Calculated properties

We ran PBE on a nanosheet of Bi<sub>3</sub>SbTe<sub>4</sub>Se<sub>2</sub> (remark: doubtful: it includes the strain energy of another functional's geometry) and found that its E<sub>mix</sub> (reference: Bi<sub>3</sub>SbTe<sub>6</sub> and Bi<sub>3</sub>SbSe<sub>6</sub> sheets of the same type) is 12.37 meV atom⁻¹. We ran PBE on a nanosheet of Bi<sub>3</sub>SbTe<sub>3</sub>Se<sub>3</sub> (remark: doubtful: it includes the strain energy of another functional's geometry) and found that its E<sub>mix</sub> (reference: Bi<sub>3</sub>SbTe<sub>6</sub> and Bi<sub>3</sub>SbSe<sub>6</sub> sheets of the same type) is 11.14 meV atom⁻¹.